Computed values

compound & symmetry & case & theory & result \\
\hline
GeSb2SeTe3 & - & two-dimensional structure, uniaxial Δa/a0 = -0.5%, with a the shortest lattice vector & PBEsol & mean distance to the nearest neighbour 2.909 Å; height between the outermost atoms 10.65 Å; shortest distance from Te to its first shell of neighbours 2.777 Å; longest distance from Te to its first shell of neighbours 3.173 Å; transverse strain in the plane 0.105 % \\
ordered MgSn0.5Si0.5O3 & Cm & in the unit cell of Mg2SiGeO6 & PBE & mean distance to the nearest neighbour 1.849 Å; mean distance from the Sn site to its first shell of neighbours 1.883 Å \\
CdO & - & sheet, +2.4% biaxial strain in its plane & PBE & mean distance to the nearest neighbour 2.293 Å; height between the outermost atoms 0.000 Å; shortest distance from Cd to its first shell of neighbours 2.293 Å; longest distance from Cd to its first shell of neighbours 2.293 Å \\
HfZrNbSe6 & - & two-dimensional structure, biaxially strained in plane by +1.5% & PBE & mean distance to the nearest neighbour 2.656 Å; height between the outermost atoms 3.187 Å; shortest distance from Zr to its first shell of neighbours 2.710 Å; longest distance from Zr to its first shell of neighbours 2.710 Å \\
ordered NbAs0.5P0.5 & Imm2 & biaxially strained by +2% in the (100) plane, cell otherwise fixed & PBEsol & mean distance to the nearest neighbour 2.571 Å; shortest distance from As to its first shell of neighbours 2.620 Å; longest distance from As to its first shell of neighbours 2.646 Å \\
InAl2AsSb2 & P3m1 & in the unit cell of GaAl2AsSb2 & PBE & mean distance to the nearest neighbour 2.595 Å; mean distance from the In site to its 4 nearest neighbours 2.692 Å \\
Si3Sb4 & P6_3/m & +3% strain along the [1-100] axis, no transverse cell relaxation & PBEsol & mean distance to the nearest neighbour 2.635 Å; shortest distance from Si to its first shell of neighbours 2.611 Å; longest distance from Si to its first shell of neighbours 2.685 Å \\
Au4AgPdSn2 & R3m & in the unit cell of Ni4AgPdSn2 & PBEsol & mean distance to the nearest neighbour 2.615 Å; mean distance from the Au site to its first shell of neighbours 2.738 Å \\
Ta2MoReS8 & Cm & biaxially strained by +2.4% in the (100) plane, cell otherwise fixed & r2SCAN+D3(BJ) & mean distance to the nearest neighbour 2.430 Å; shortest distance from S to its first shell of neighbours 2.395 Å; longest distance from S to its first shell of neighbours 2.485 Å \\
ordered CoGe0.25Si0.75 & R3 & biaxially strained by -2.25% in the (0001) plane, cell otherwise fixed & PBE & mean distance to the nearest neighbour 2.307 Å; shortest distance from Si to its first shell of neighbours 2.294 Å; longest distance from Si to its first shell of neighbours 2.796 Å \\
MoCoNiCu & I-4m2 & +2.25% shear strain between [110] and [001] & PBE & mean distance to the nearest neighbour 2.537 Å; shortest distance from Cu to its first shell of neighbours 2.538 Å; longest distance from Cu to its first shell of neighbours 2.628 Å \\
ordered Ta0.5Nb0.5OS & Cm & biaxially strained by +2.4% in the (100) plane, cell otherwise fixed & PBE+D3(BJ) & mean distance to the nearest neighbour 2.206 Å; shortest distance from Ta to its first shell of neighbours 2.047 Å; longest distance from Ta to its first shell of neighbours 2.147 Å \\
ordered In0.6Al0.4As0.4Sb0.6 & Imm2 & [010], [100] shear strain component = +3% & PBE & mean distance to the nearest neighbour 2.686 Å; shortest distance from As to its first shell of neighbours 2.567 Å; longest distance from As to its first shell of neighbours 2.709 Å \\
TiSnS4 & P-3m1 & biaxially strained by +2.4% in the (0001) plane, cell otherwise fixed & PBE+D3(BJ) & mean distance to the nearest neighbour 2.520 Å; shortest distance from S to its first shell of neighbours 2.471 Å; longest distance from S to its first shell of neighbours 2.569 Å \\
PtHf4C4Sn & P3m1 & on the lattice of PtTa4C4Sn & r2SCAN & mean distance to the nearest neighbour 2.140 Å; mean distance from the Hf site to its first shell of neighbours 2.163 Å \\
monoclinic tungsten(VI) oxide & P2_1/c & biaxially strained by +1.6% in the (001) plane, cell otherwise fixed & PBEsol & mean distance to the nearest neighbour 1.811 Å; shortest distance from W to its first shell of neighbours 1.801 Å; longest distance from W to its first shell of neighbours 2.088 Å \\